| formula | space group | method | calculated 1L band gap [eV] |
|---|---|---|---|
| UTe2I2 | C2/m, monoclinic | hybrid DFT (HSE06) | 1.74 |
| AuAlSe2 | C2 | hybrid DFT (HSE06) | 2.84 |
| FeSb2Se4 | C2/m, monoclinic | hybrid DFT (HSE06) | 1.83 |
| HfS2 | P-3m1 | hybrid DFT (HSE06) | 2.13 |
| C2H5ClN6PbS | P21/c, monoclinic | hybrid DFT (HSE06) | 4.13 |
| Ra2SrN2 | P-3m1 | hybrid DFT (HSE06) | 0.32 |
| TcCl3 | C2/m, monoclinic | hybrid DFT (HSE06) | 1.09 |
| C8H6Cl2HgN4 | P2/c, monoclinic | hybrid DFT (HSE06) | 3.56 |